When Zr2MoCu (space group Fm-3m) is calculated with DFT-PBEsol, the density of states within about 0.2 eV of the Fermi energy is 0.733 states/eV per atom, the ⟨v_F⟩ is 4.126 10⁵ m/s, the G_H is 54.84 GPa, the E_Hill is 146.5 GPa, the elastic modulus C11 is 205.4 GPa and the elastic modulus C12 is 120.7 GPa. We ran DFT-PBEsol on tantalum titanium vanadium carbide (Ta2Ti3VC3) (space group P3m1, trigonal) and found that its density of states within about 0.2 eV of the Fermi energy is 0.813 states/eV per atom. We ran SOGGA on pentacopper silicide (space group R32, rhombohedral) and found that its density of states within about 0.2 eV of the Fermi energy is 0.280 states/eV per atom. We ran vdW-DF-cx on strontium tin phosphide (SrSnP) (space group P4/nmm, tetragonal) and found that its density of states within about 0.2 eV of the Fermi energy is 0.262 states/eV per atom. When Pt3Se4Te2 (space group P3m1, trigonal) is calculated with HSE06+D3(BJ), the density of states within about 0.2 eV of the Fermi energy is 0.234 states/eV per atom, the G_H is 53.79 GPa, the E_Hill is 133.6 GPa, the elastic modulus C11 is 221.8 GPa, the elastic modulus C12 is 69.17 GPa and the elastic modulus C13 is 54.60 GPa. We ran r2SCAN+rVV10 on MnPt5 intermetallic (space group Cmmm, orthorhombic) and found that its density of states within about 0.2 eV of the Fermi energy is 0.775 states/eV per atom, its spin polarization around the Fermi energy is 21.45 % and its highest spin moment of any atom is 4.161 Bohr magnetons. We ran mBEEF on MoAl intermetallic (space group Cmcm, orthorhombic) and found that its density of states within about 0.2 eV of the Fermi energy is 0.704 states/eV per atom and its ⟨v_F⟩ is 3.626 10⁵ m/s. We ran hybrid DFT (HSE06) on Ti2AgAl3 intermetallic (space group Cmmm, orthorhombic) (+1.5% equibiaxial strain in (010)) and found that its density of states within about 0.2 eV of the Fermi energy is 0.291 states/eV per atom, its E(ε) − E(0) is 4.531 meV atom⁻¹ and its direction-averaged in-plane stress σ_ip (positive for tension) is 2.945 GPa. We ran rev-vdW-DF2 on Ca2PdSn intermetallic (space group P4/mmm, tetragonal) (remark: doubtful) and found that its density of states within about 0.2 eV of the Fermi energy is 0.350 states/eV per atom and its ⟨v_F⟩ is 7.636 10⁵ m/s. We ran hybrid DFT (HSE06) on strontium iridium aluminum silicide (Sr2Ir2AlSi) (space group P4mm, tetragonal) (-1.5% equibiaxial strain in (001)) and found that its density of states within about 0.2 eV of the Fermi energy is 0.511 states/eV per atom. When VFe3 intermetallic (space group Pm-3m, cubic) (+0.5% [111] uniaxial strain) is calculated with DFT (LDA) (remark: doubtful), the density of states within about 0.2 eV of the Fermi energy is 1.255 states/eV per atom, the ⟨v_F⟩ is 2.918 10⁵ m/s, the spin polarization around the Fermi energy is -24.75 % and the highest spin moment of any atom is 1.397 Bohr magnetons. When Li5AgCu4 intermetallic (space group Cmmm, orthorhombic) (-2.25% [100] uniaxial strain) is calculated with DFT-PBEsol, the density of states within about 0.2 eV of the Fermi energy is 0.313 states/eV per atom. We ran HSE12s+SOC on TiZn2Ga intermetallic (space group P4/mmm, tetragonal) (fixed VZn2Ga cell) and found that its density of states within about 0.2 eV of the Fermi energy is 0.285 states/eV per atom and its ⟨v_F⟩ is 6.683 10⁵ m/s. When calcium silver phosphide (CaAg4P2) (space group Cmmm, orthorhombic) (under 10 GPa pressure) is calculated with rev-vdW-DF2, the density of states within about 0.2 eV of the Fermi energy is 0.240 states/eV per atom. We ran DFT-PBEsol on TaMo2Si6 (space group C222) and found that its density of states within about 0.2 eV of the Fermi energy is 0.283 states/eV per atom, its G_H is 160.4 GPa, its E_Hill is 384.2 GPa, its polycrystalline Poisson's ratio ν (Hill average) is 0.198, its longitudinal acoustic velocity (polycrystalline average) is 7.607 km/s and its polycrystalline transverse sound velocity is 4.669 km/s. We ran HISS on hafnium aluminum carbide (HfAlC2) (space group P4/mmm, tetragonal) (-1.2% [001] uniaxial strain) and found that its density of states within about 0.2 eV of the Fermi energy is 0.482 states/eV per atom, its ⟨v_F⟩ is 5.136 10⁵ m/s, its E(ε) − E(0) is 2.083 meV atom⁻¹ and its longitudinal stress in uniaxial tension (+) or compression (−) is -4.897 GPa.